First-principles data

According to PBEsol, B2 AuMg (Pm-3m) has a density of states N(E) averaged over approximately EF ± 0.2 eV of 0.276 states/eV per atom, an average Fermi velocity of 13.07 10⁵ m/s, a Voigt–Reuss–Hill shear modulus of 33.62 GPa, an E_Hill of 90.14 GPa, a C11 of 113.2 GPa and a C12 of 84.76 GPa.

At the SevenNet-0 (machine-learned potential) level, TiHfCO (P4/mmm) shows an atomic volume of 11.2 Å³ per atom.

According to r2SCAN+SOC, Nb2ZrTiN4 (P4mm) (remark: doubtful: it includes the strain energy of another functional's geometry) has a formation energy from the elements of -1.51 eV per atom.

At the PBEsol+SOC level, rhombohedral antimony (remark: doubtful) shows a density of states N(E) averaged over approximately EF ± 0.2 eV of 0.079 states/eV per atom.

At the PBEsol level, InB₃P₄ (I4̄2m) shows a polycrystalline shear wave velocity of 4.887 km/s and a θD^el of 662.0 K.

At the PBEsol level, Ga₃BP₄ (P4̄3m) shows a directionally averaged hole effective mass (harmonic mean) of 0.327 mₑ, a Voigt–Reuss–Hill shear modulus of 64.76 GPa, an E_Hill of 159.6 GPa, a maximum zone-centre vibrational frequency of the computational cell of 588.5 cm-1, a ΔE_mix vs. F4̄3m BP and F4̄3m GaP of 131.6 meV atom⁻¹ and a Poisson's ratio (Voigt–Reuss–Hill average) of 0.233.

At the PET-OMAD-S (machine-learned potential) level, CsCl-type RuSi (Pm-3m) shows an atomic volume of 12.3 Å³ per atom.

According to PBEsol, GaAlBAs₃ (P3m1) ((112̄0) plane strained biaxially by +2%) has a strain energy Es of 8.922 meV atom⁻¹ and an average in-plane normal stress (+ tensile, − compressive) of 3.538 GPa.